According to DD-PBE0 on HSE06 geometries, a H_i-V_Al pair in AlN (charge +1, spin 3/2, about Cs symmetry, nucleus: Al with 4 N at 1.87 to 1.89 Å, 1.89 Å from the atom with the most spin) (remark: a state with opposed spins is lower; the ground state is unsure; the isotropic part lacks core polarization) has a ²⁷Al isotropic hyperfine coupling constant of -9.50 MHz and a ²⁷Al anisotropic hyperfine constant b (A∥ = a + 2b) of 0.38 MHz.

At the r²SCAN on HSE06 geometries level, a V_Al-Ge_Al pair in alpha-Al2O3 (space group R-3c, no. 167) (charge -1, spin 1/2, about C1 symmetry, nucleus: Al with 6 O at 1.91 to 1.93 Å, part of the defect, 3.75 Å from the atom with the most spin) (remark: the isotropic part lacks core polarization) shows a ²⁷Al isotropic hyperfine coupling constant of -0.57 MHz and a ²⁷Al anisotropic hyperfine constant b (A∥ = a + 2b) of 0.32 MHz.